First-principles data

Formula, System, Functional, Remark, Binding energy E_b of the hafnium 4f7/2 level with respect to the vacuum level of the surface without adsorbates (calibrated to one measured line) [eV]
monoclinic HfO2 with a fluorinated (001) face carrying bridging fluorine at an areal density of 7.6 nm⁻², "surface Hf atom (bonded to 4 O, 2 F and H; 1.1 Å below the adsorbate-free surface's top heavy atom) beside intact adsorbed Si2H6, at a coverage of 0.95/nm²", PBEsol ΔSCF on r²SCAN+rVV10 geometries, "its lab check passed, but had no case like this; one of several forms of this termination; the surface is metastable, as it has a lower form; its calibration, in a metal, may not carry over; less sure for a transition metal in a compound", 22.23